Computed values

Q: What does PET-OMat-S (machine-learned potential) give for ordered Cd0.8Hg0.2Te in R3m (remark: without LO-TO splitting)?
A: The highest phonon wavenumber at q = 0 (without LO–TO splitting) is 147 1/cm.

Q: What does SevenNet-0 (machine-learned potential) give for the Mn-Fe-Ni compound MnFeNi6 in P4/mmm (remark: without LO-TO splitting)?
A: The highest phonon wavenumber at q = 0 (without LO–TO splitting) is 288 1/cm.